DFT results

*SiI3N(C(CH3)(NCH3))(CH3) dissociation to *Me-amd + *SiI3 on the Si termination of RhSi(011) (MnP-type cell with b < a < c) (Me-amd: N,N'-dimethylacetamidinate) was studied in RPBE//rev-vdW-DF2 (remark: only an estimate, as no saddle converged; a reactant or product has no intact minimum; further bonds break past the saddle), where its apparent activation barrier, referenced to the gas-phase reactant equals 1.20 eV.

substitutional Si on Al sites at the Σ5 (210)[001] STGB in L1₂ Al3Sc (0.89 solute atoms/nm²) was studied in LAK + Landauer transport (remark: the same calculation in r2SCAN missed its lab check on pure metals' clean boundaries; may not be converged), where its additional specific resistance due to the solute equals 0.080 fΩ m², its resistance-area product equals 1.64 fΩ m², its average electron reflection coefficient equals 48.5 % and its ballistic Landauer conductance per unit area equals 0.2960 ×10¹⁵ S/m².

Within r2SCAN+rVV10, a free-standing α-Al2O3(0001) thin film (corundum, R-3c, 8 cation layers) (indexed with a = 4.8 Å, b = 4.8 Å, c = 13.0 Å, no adsorbates) (remark: this method missed its lab check) is found to have a cation interlayer relaxation Δd_1,2 vs. bulk (counted from the surface inward, top and bottom averaged) of -20.5 %, a cation interlayer relaxation Δd_2,3 vs. bulk (counted from the surface inward, top and bottom averaged) of 3.2 %, a cation interlayer relaxation Δd_3,4 vs. bulk (counted from the surface inward, top and bottom averaged) of 0.7 % and a cation interlayer relaxation Δd_4,5 vs. bulk (counted from the surface inward, top and bottom averaged) of -0.4 %.

An O atom (bonded to 2 In, 1 Ga and 1 Zn; 2.83 Å from the defect) at interstitial H (charge -1; as H on metal; nearest metals Zn at 1.7 Å, Zn at 1.7 Å, In at 2.6 Å, Ga at 3.3 Å and Zn at 3.3 Å) in amorphous InGaZnO4 was studied in DFT (r2SCAN) (remark: such values missed their lab check; a learned potential made the glass; usually not the lowest form at this charge), where its ¹⁷O QCC (C_Q) equals -2.42 MHz and its asymmetry parameter of the nuclear quadrupole interaction equals 0.09.

An N atom (in H3N2; bonded to H and N, and to 2 Mo of the surface) of the adsorbed product of the step N2H4 → NHNH2* + H* (N2H4 dissociates at a bond to H) on Mo(110), with half a layer of O in threefold hollows (2×1) (coverage 0.89 per nm²) was studied in PBEsol ΔSCF on r2SCAN+rVV10 geometries (remark: the product may have lower forms), where its binding energy Eb of the nitrogen 1s level with respect to the Fermi energy after calibration to one experimental line equals 399.39 eV.

Within r2SCAN + transition-state theory with a kT/h prefactor, a regular O atom near the interface of amorphous HfO2 on amorphous In3GaZn2O8 (3.4 Å into the amorphous HfO2 from interface 1, total charge +1, reaction: among the atoms of O-H, a step that breaks O-H and forms Zn-O and O-H) (remark: one path at one site in one model; a more direct path may be much lower; may include a change elsewhere in the stack; not checked against measurements) is found to have a log10 of the ZPE-corrected forward rate constant in s⁻¹ at 125 °C of -1.6, a log10 of the ZPE-corrected forward rate constant in s⁻¹ at 400 °C of 4.5, a log10 kr (s⁻¹, ZPE-corrected, T = 125 °C) of -1.9 and a log10 kr (s⁻¹, ZPE-corrected, T = 400 °C) of 4.4.

Within DFT (r2SCAN), an O atom (bonded to 3 Ga at 1.84 to 2.01 Å) in amorphous Ga2O3 (defect-free, melt-quenched sample 4) (remark: such values missed their lab check; a learned potential made the glass) is found to have a ¹⁷O QCC (C_Q) of 5.79 MHz and an asymmetry parameter of the nuclear quadrupole interaction of 0.59.

Within transition-state theory on r2SCAN+rVV10 (no better than guessing on published processes), the initial uptake of HfCl4 after the inhibitor ethanol (100 Pa; a full layer wherever it stays) on clean Co(0001) compared with amorphous SiO2 with an OH density of 4.1 nm⁻² (gas-phase precursor at a pressure of 10 Pa) (remark: this method missed its lab check on sticking probabilities; first steps on ideal surfaces, not a film's selectivity; one patch of a glass that a learned potential made; the limits are for a further step that takes 1 s or no time; the slab has a lower form; this approach missed its lab check on selectivity; uptake on Co(0001) is rough) is found to have a lower limit of log10 r_uptake(Co(0001)) − log10 r_uptake(SiO2) at 150 °C of -6.8, a lower limit of log10 r_uptake(Co(0001)) − log10 r_uptake(SiO2) at 250 °C of -8.6, a lower limit of log10 r_uptake(Co(0001)) − log10 r_uptake(SiO2) at 350 °C of -9.8, an upper estimate of log10 of the uptake rate on Co(0001) relative to SiO2 at 150 °C of -5.7, an upper estimate of log10 of the uptake rate on Co(0001) relative to SiO2 at 250 °C of -5.5 and an upper estimate of log10 of the uptake rate on Co(0001) relative to SiO2 at 350 °C of -5.3.

Within ωB97M-V//r2SCAN+rVV10, the reaction Sn(hfac)2* + F* + Hhfac(g) → Sn(hfac)3* + HF(g) at a top Sn atom (originally bonded to 5 O and 1 F) on rutile-structured SnO2(110) after surface fluorination to 9.3 F/nm² (periodic surface cell, 1.29 nm² in area) (remark: not checked against measurements; a state may be metastable; crowded by its periodic images; sensitive to the slab's thickness) is found to have an energy of reaction for ligand uptake of -0.06 eV.

Within LAK, HfOsSi (Ima2, #46) (at the r2SCAN equilibrium geometry, lattice constants ordered c < a < b) is found to have a resistivity–mean free path product for transport along a, constant-λ approximation of 18.2 ×10⁻¹⁶ Ω m², a (ρ₀λ)_b, constant mean free path of 71.6 ×10⁻¹⁶ Ω m², a ρλ along the c axis at constant λ of 54.1 ×10⁻¹⁶ Ω m² and a resistivity-mean free path product ρλ in the constant-λ approximation (from the orientationally averaged conductivity) of 34.3 ×10⁻¹⁶ Ω m².

D022 Al3Ti (I4/mmm, #139) was studied in RPBE, where its a equals 3.875 angstrom and its unit-cell parameter c equals 8.676 angstrom. As measured, it has a = 3.846, c = 8.607 Å.

the dissociation of adsorbed H2 into 2 adsorbed H atoms on Ir(111) at an EtCp coverage of 2.5 nm⁻² (slab area 1.61 × 10⁻¹⁴ cm² per cell) was studied in rev-vdW-DF2 (remark: this method missed its lab check on clean surfaces' barriers; it may split as it lands; the saddle is mainly another motion than the bond's breaking), where its reaction barrier measured from the adsorbed reactant equals 0.41 eV.

Within r2SCAN with a full core hole, an O atom (neighbours In at 2.10 Å (which has 5 O), In at 2.16 Å (4 O), In at 2.26 Å (6 O), In at 2.45 Å (6 O); 2.27 Å from the defect) at an O vacancy (charge +2; the missing O was bonded to 3 In; nearest metals In at 2.1 Å, In at 2.2 Å, In at 2.3 Å, In at 3.2 Å and In at 3.3 Å) in a-InGaZnO (In:Ga:Zn = 3:1:1) (1 eV line broadening, absolute energy scale set by the measured peak of ZnO) (remark: such values missed their lab check; a learned potential made the glass) is found to have an E_onset (O K-edge, σ = 0.25 Mb) of 530.88 eV, a center of mass of the O K-edge XAS spectrum between 528 and 548 eV of 538.24 eV, an oxygen K-edge absorption peak energy (1st of 2 peaks) of 532.5 eV and a position of the 2nd of 2 oxygen K-edge absorption peaks of 538.5 eV.

Within hybrid DFT (HSE06), (Mg, Nb)-codoped w-GaN with Mg on 8.33% and Nb on 4.17% of cation sites (stress-free, Ga42Mg4Nb2N48 SQS supercell, one configuration) (remark: this method missed its lab check) is found to have a computed band-gap energy (counting any defect levels) of 3.2 eV.

Within DD-RSH-CAM, a tantalum interstitial defect (Ta_i) in Si2ON2 (Cmc2_1, #36) (remark: a lower state may be missing; spin-orbit coupling matters here, and is left out; less sure for a partly filled d or f shell; the host's gap may be too wide; this method missed its lab check) is found to have a trap level Et − Ev (3+/2+) of 2.85 eV, a trap depth Ec − Et (3+/2+) of 5.26 eV, a trap level Et − Ev (2+/1+) of 4.67 eV, a trap depth Ec − Et (2+/1+) of 3.44 eV, a trap level Et − Ev (1+/0) of 5.09 eV and a donor ionization energy (1+/0) of 3.02 eV.

the silicon nitride wet-etch step in which aqueous H3O⁺ breaks the Si-N bond of the model cluster Si(NH2)2F-NHSiH3 by acid hydrolysis (1 further explicit water, etchant at 1 mol/L, associative path) was studied in B3LYP-D4/C-PCM (remark: this method missed its lab check; probably overstates the barrier, as another protonated group would leave first; with so few waters the separated reactants lie too high, so the etchant seems too reactive; ωB97M-V's Si-N barriers are far below those from measured etch rates), where its increase in Gibbs energy at 25 °C across the pair of points setting the barrier in ωB97M-V equals 83.9 kJ mol⁻¹.

Within PW6B95-D3(BJ)//ωB97X-D3(BJ), the gas-phase abstraction MoO2(acac)2 + H → MoO2(CH3C(O)CHC(CH2)O)(acac) + H2 (acac: acetylacetonate) (remark: the same calculation in ωB97M-V missed its lab check on activation energies) is found to have an activation enthalpy at 298 K relative to the separated reactants on the doublet surface of 17.1 kJ mol⁻¹.

SiHCl3 adsorbed on methylated amorphous SiO2 (a model of SiOCH), with 2.8 Si-CH3 and 1.4 OH per nm² (1.45 nm² cell) was studied in r2SCAN+rVV10 (remark: not checked against measurements; one patch of a glass that a learned potential made; the slab may have a lower form), where its energy change on adsorption of the intact molecule (negative if bound) equals -0.50 eV.

Within RPBE//rev-vdW-DF2, surface-bound C2H6 on aluminum-terminated θ-CuAl2(001) (remark: the same calculation in rev-vdW-DF2 missed its lab check) is found to have an energy of adsorption (negative = exothermic) of 0.08 eV and a formation energy relative to CH4(g) and H2(g) of 0.91 eV.

An O atom (bonded to 3 In; 3.57 Å from the defect) at an O vacancy holding two H (charge +2; as one H on metal and a hydroxyl; the missing O was bonded to 2 In, 1 Ga and 1 Zn; nearest metals Ga at 1.9 Å, Zn at 2.4 Å, In at 2.7 Å, In at 3.0 Å and In at 3.7 Å) in a-InGaZnO (In:Ga:Zn = 3:2:1) was studied in DFT (r2SCAN) (remark: not checked against measurements; a learned potential made the glass; without the cell's charged background, about 0.2 eV higher per unit of positive charge; with the core hole its sign may differ), where its initial-state contribution to the O 1s binding energy shift from the average over O atoms in the defect-free film equals -0.40 eV and its O 1s binding energy shift without final-state effects, relative to the same atom in the absence of the defect equals 0.26 eV.

A hydrogen interstitial defect (H_i) in monoclinic HfO2 (P2_1/c, #14) (total magnetic moment 0 μB for q = +1 and 1 μB for q = 0, metastable configuration at q = 0) was studied in HISS + one-dimensional multiphonon theory with HSE06 coupling (remark: one charge is never the lowest (negative U); from an extrapolated curve; near or past the s-wave limit, so it only shows fast capture; such values missed their lab check badly, and real capture can be far faster), where its σn (direct multiphonon, 300 K, q = +1) equals 5.9e-14 cm².

Ag_4 cluster on Si(100)-(2×1) with H on both dimer atoms, one apiece (no chemical reaction with the support) was studied in r2SCAN+rVV10 (remark: this method missed its lab check; rests on an intact structure that is metastable against reacting with the surface; the flat form isn't level), where its energy of the heaped or upright form less the flat-lying form equals 0.14 eV.

perovskite-type SrTiO3 in which hafnium replaces 1 of the titanium atoms in 4 formula units (stress-free, space group P1, pseudocubic axes a ≤ b ≤ c) was studied in DFT (LDA) (remark: not checked against measurements; its symmetry isn't settled), where its a equals 3.878 angstrom, its b-axis length equals 3.881 angstrom, its unit cell parameter c equals 3.950 angstrom, its V/f.u. equals 59.45 Å3, its average inter-octahedral bond angle at the shared anions equals 167.2 ° and its maximum angular distortion of the unit cell from 90° equals 0.1 °.

Within DFT (r2SCAN), Sc on Si's site at the coherent twin boundary on (111) in SiC (F-43m) (a rotation twin, charge -1) is found to have a Q_Bader(Sc), site nearest the fault plane of 1.74 e, a d_min(Sc–X) at the site nearest the fault plane, X = any neighboring atom of 2.105 angstrom, a Q_Bader(Sc), far from the fault of 1.73 e and a shortest bond length of Sc in the bulk-like region away from the fault of 2.102 angstrom.

Within HSE06 on r2SCAN+rVV10 geometries, a free-standing wurtzite (P6_3mc) GaN(0001) slab with 2 cation layers (bare, faces named by its polarization as cut) (remark: not checked against measurements; the film left that phase as it relaxed, and what it became depends on the search) is found to have a surface excess energy per unit area relative to the parent crystal, averaged over both sides of 1.218 J m⁻², a formation energy E_f with respect to bulk wurtzite (P63mc) of 667.6 meV per cation and a vacuum level step across the film (positive-polarization side minus negative-polarization side) of 0.00 eV.

H⁻ production by DEA to gas-phase SnHBr with SnBr as the neutral fragment was studied in ωB97M-V//ωB97X-D3(BJ) (remark: not checked against measurements), where its thermodynamic energy threshold E_thr at 0 K equals 1.73 eV.

LuIr3B2 (P6/mmm, #191) (relaxed using the r2SCAN functional) was studied in PBEsol + Boltzmann transport with a constant relaxation time (remark: the same calculation in r2SCAN missed its lab check on Hall coefficients for a constant mean free path; the mean Hall coefficient's sign depends on the scattering that is assumed; so anisotropic that a polycrystal's value can lie far from the mean), where its initial slope dρ_H/dB of the ordinary Hall resistivity for B ∥ a at 295 K (negative if electron-like) equals 2.46 ×10⁻¹⁰ m³/C, its ordinary Hall coefficient R0 in the low-field limit (T = 295 K, H ∥ c, negative for electrons) equals -6.76 ×10⁻¹⁰ m³/C and its direction-averaged ordinary low-field Hall coefficient RH at 295 K (negative for electrons) equals -0.612 ×10⁻¹⁰ m³/C.

Within B2GP-PLYP-D3(BJ)//ωB97X-D3(BJ), the gas-phase ion-pair formation e⁻ + SiH2Br → SiHBr⁺ + H⁻ + e⁻ (remark: not checked against measurements) is found to have a thermodynamic energy threshold E_thr at 0 K of 10.87 eV.

Within DFT (r2SCAN), an O atom (neighbours In at 2.15 Å (which has 5 O), In at 2.16 Å (4 O), In at 2.23 Å (5 O), In at 2.30 Å (7 O); 2.69 Å from the defect) at an O vacancy holding two H (charge 0; as two H on metals; the missing O was bonded to 4 In; nearest metals In at 2.1 Å, In at 2.4 Å, In at 2.7 Å, In at 2.8 Å and In at 3.5 Å) in amorphous In2O3 (remark: such values missed their lab check; a learned potential made the glass; includes a lasting rearrangement of the glass) is found to have a ¹⁷O QCC (C_Q) of -2.67 MHz and an asymmetry parameter of the nuclear quadrupole interaction of 0.75.

Within rev-vdW-DF2, CHC adsorbed on Cu(111) (slab area 0.9 × 10⁻¹⁴ cm² per cell) (remark: at best metastable in rev-vdW-DF2) is found to have a work function for an areal density of 10.0 adsorbates per nm² of 3.25 eV and an average QTAIM (Bader) charge per adsorbate at 10.0 nm⁻² of -0.46 e.

An ordered monolayer of the thiol C8H18S (R-SH → RS* + H*, R = octyl, H* on a surface anion) on bare AlN(10-10) (3.24 molecules per nm², 1 per cell) was studied in rev-vdW-DF2, where its number of gauche defects in the tails equals 0 per cell, its mean molecule–substrate bond count equals 2 per molecule and its mean bond length between adsorbate S and surface Al equals 2.47 angstrom.

An O vacancy (charge +1; the missing O was bonded to 2 Ga and 1 Zn; nearest metals Ga at 1.8 Å, Ga at 2.0 Å, Zn at 2.6 Å, Zn at 3.0 Å and Zn at 3.4 Å) in amorphous GaZnO_x (Ga/Zn = 1/5) was studied in LAK on r2SCAN geometries (remark: not checked against measurements; a learned potential made the glass; this form is never the stable one in HSE06), where its rms EPR linewidth ΔB_rms (whole pattern, In, Ga and H hyperfine structure) equals 38.5 mT, its root-mean-square width of the entire electron spin resonance spectrum arising from indium, gallium and hydrogen hyperfine interactions (neglecting the nucleus that broadens it most) equals 21.6 mT and its PR_spin (fraction of cell, ≈150 atoms) equals 0.069.